Formula & Space group & System & Theory & Remark & Result & experiment \\
\hline
ordered Ga$_{0.25}$Al$_{0.75}$N & P$\bar{4}$m2 & +2% biaxial strain in the (100) plane, other dimensions held & PBEsol & - & strain energy 12.41 meV per atom; mean in-plane normal stress in the tension-positive convention 9.101 GPa & - \\
Al$_{2}$CuAg & Cmme & - & r2SCAN & - & bulk resistivity at room temperature 10.1 μΩ-cm & - \\
MgTi$_{3}$Zr$_{3}$Se$_{2}$ & P$\bar{6}$2m & - & PBEsol & - & lowest optical-branch frequency at the BZ center (negative for an imaginary mode) 119.5 cm⁻¹ & - \\
PbHg3S2Te2 & Amm2 & - & WC & doubtful: it includes the strain energy of another functional's geometry & E$_{form}$ -0.15 eV atom⁻¹ & - \\
Ti$_{2}$PbO$_{5}$ & C2 & - & PBEsol & - & reciprocal of the direction-averaged inverse hole effective mass 2.065 m0 & - \\
half-Heusler PtHfGe & F$\bar{4}$3m & at 5 GPa & r2SCAN & - & theoretical band gap 1.36 eV & - \\
RbScO2 & P63/mmc & at 6 GPa & HSE06 & - & relative volume variation -5.010 % & - \\
Bi$_{2}$Ca$_{4}$O & I4/mmm & - & PBEsol & - & E$_{form}$ -1.58 eV atom⁻¹ & - \\
MgZn3Zr4Rh4 & I4mm & -0.8% uniaxial strain along [001] & PBEsol & - & V/N 16.3 Å³/atom & - \\
In3Ga2P2Sb3 & R3m & - & r2SCAN+SOC & - & theoretical band gap 0.00 eV & - \\
AlIn3Si2S2 & C2 & - & LDA & doubtful: it includes the strain energy of another functional's geometry & formation energy referenced to the I$\bar{4}$2d phases of Al$_{2}$SiS and In$_{2}$SiS -7.081 meV per atom & - \\
Bi$_{3}$Ga$_{3}$Te$_{4}$Se$_{2}$ & P$\bar{1}$ & - & LDA & doubtful: it includes the strain energy of another functional's geometry & E$_{form}$ -0.22 eV atom⁻¹ & - \\
AlGaNP & Pmc2$_{1}$ & at 9 GPa & PBEsol on HSE06 bands with spin–orbit coupling & - & directionally averaged electron mobility at 300 K 727.9 cm²/Vs; hole mobility μ$_{h}$ at 300 K (averaged over directions) 108.9 cm²/Vs & - \\
Al$_{2}$CuIr & Fm$\bar{3}$m & - & PBEsol & - & average DOS within approximately ±0.2 eV of the Fermi level 0.362 states/eV per atom; ⟨v$_{F}$⟩ 8.128 10⁵ m/s; modulus of rigidity (Hill average) 50.81 GPa; E$_{Hill}$ 139.7 GPa; elastic constant C$_{11}$ 204.1 GPa; elastic constant C$_{12}$ 175.6 GPa & - \\
trigonal selenium & P3$_{1}$21 & +1.5% uniaxial strain along [1-100], other dimensions held & r2SCAN+rVV10 & doubtful: it relaxed to a cell whose proportions differ from the given one's by over 8% & theoretical band gap 1.09 eV & unstrained Se (P3121): band gap 1.8 eV (0 K) \\
WMo3N4 & P-3m1 & - & HSE12s & - & average DOS within approximately ±0.2 eV of the Fermi level 0.266 states/eV per atom & - \\
InAu$_{5}$Ge & P4/mmm & - & SCAN & doubtful: it includes the strain energy of another functional's geometry & E$_{form}$ -0.07 eV atom⁻¹ & - \\
PdIrY$_{2}$C & P4/mmm & - & PET-OMat-S (machine-learned potential) & - & compression modulus 119 GPa & - \\
ordered Sn$_{0.4}$Si$_{0.6}$ & Cm & - & vdW-DF-cx & doubtful: it includes the strain energy of another functional's geometry & E$_{form}$ 0.12 eV atom⁻¹ & - \\
Y$_{2}$AsN & P4/mmm & - & r2SCAN+rVV10 & - & V/N 19.8 Å³/atom & - \\
GaZn$_{2}$Au & P4/mmm & - & PET-MAD-S 1.6 (machine-learned potential) & - & lowest optical-branch frequency at the BZ center (negative for an imaginary mode) 53.26 cm⁻¹ & - \\
Cd2ZnS3 & P63mc & - & HSE06 & - & theoretical E$_{g}$^dir 2.353 eV & - \\
SnCaF$_{6}$ & P312 & at 4 GPa & PBEsol & without LO-TO splitting & top zone-centre optical mode 595 cm⁻¹ & - \\
NbTi$_{3}$C & Pm$\bar{3}$m & - & r2SCAN+SOC & - & average DOS within approximately ±0.4 eV of the Fermi level 1.003 states/eV per atom & - \\